Simulation summary

Y3Ru [No. 62], r2SCAN structure, axes c < a < b; DFT-PBEsol; mean Fermi velocity v_F: 2.31 ×10⁵ m/s
Ni8Bi8SI [No. 75], r2SCAN structure; DFT-r2SCAN; mean Fermi velocity v_F: 3.35 ×10⁵ m/s
ScCd7 [No. 63], r2SCAN structure, axes a < c < b; DFT-r2SCAN; mean Fermi velocity v_F: 6.69 ×10⁵ m/s
Li2Tl [No. 63], r2SCAN structure, axes a < c < b; DFT-PBEsol; mean Fermi velocity v_F: 9.06 ×10⁵ m/s